DFT results

[GFN1-xTB (tight binding)] B₃N₂P in Imm2, +3.6% biaxial strain parallel to (100), zero out-of-plane strain: strain-induced change in total energy = 42.95 meV/atom, avg. in-plane stress (+ = tension) = 22.69 GPa